DFT-r2SCAN gives monoclinic K₂NaTlZn₆O₈ [#4] (temperature: 400) a highest principal lattice thermal conductivity (LTC) at 400 K from an r2SCAN phonon BTE calculation of 1.20 W m⁻¹ K⁻¹, a directionally averaged lattice thermal conductivity κ_l at 400 K for a monoisotopic composition (Peierls–Boltzmann equation, r2SCAN) of 0.98 W m⁻¹ K⁻¹, a τ_4ph⁻¹/τ_tot⁻¹ for heat-carrying modes (r2SCAN-BTE, T = 400 K) of 14.4 %, a mean free path above which phonons carry half of the heat at 400 K (Boltzmann transport, r²SCAN) of 5.9 nm, a BTE-calculated LTC along the a axis at 400 K using r2SCAN of 0.79 W m⁻¹ K⁻¹ and a κ_lat,b (400 K, BTE, r2SCAN) of 0.97 W m⁻¹ K⁻¹.